Calculated properties

Task: estimate the HSE06 result for NiAgPd2In2 [P3m1] (-2% biaxial strain in the (11-20) plane).
Answer: computed energy gap 0.00 eV

Task: estimate the rev-vdW-DF2 result for ordered MnCl0.5I2.5 [Amm2, No. 38].
Answer: volume per atom 32.2 A^3/atom

Task: estimate the r2SCAN+D3(BJ) result for InAl2B5N8 [P3m1].
Answer: volume per atom 11.0 A^3/atom

Q: What does r2SCAN give for Ag2 Bi3 In1 [Amm2, No. 38] (+1% biaxial strain parallel to (001))?
A: The longest Bi bond length in the first coordination shell is 3.588 angstrom.

Task: estimate the r2SCAN result for Al2 Cu4 Y1 [I4/mmm, No. 139] (-3.6% biaxial strain parallel to (001)).
Answer: volume per atom 13.9 A^3/atom

Task: estimate the BEEF-vdW result for F6 Pb1 Rh1 [R-3, No. 148] (using the SnRhF6 cell parameters).
Answer: magnetic moment 0.12 μ_B/atom

Task: estimate the rev-vdW-DF2 result for SnTe3 [P21/m] (on the lattice of FeTe3).
Answer: density of states within about 0.2 eV of the Fermi energy 0.490 states/eV per atom

Task: estimate the r2SCAN+D4+SOC result for Sr4AuZn3 [Pmm2] (-2% biaxial strain in the (001) plane).
Answer: computed energy gap 0.00 eV

Task: estimate the PBEsol result for Al3 As2 P1 [P-3m1, No. 164].
Answer: volume per atom 17.4 A^3/atom

Task: estimate the r2SCAN result for Cd1 Mg1 O6 Zn4 [Cm, No. 8].
Answer: E_form -1.79 eV atom⁻¹

Q: What does r2SCAN give for As2 Ga1 In4 Sb3 [I-4m2, No. 119]?
A: The volume per atom is 31.2 A^3/atom.

Task: estimate the HSE06+BSE result for B2 Ba1 In2 O7 [Cmcm, No. 63].
Answer: 589 nm refractive index with excitonic contributions included 1.895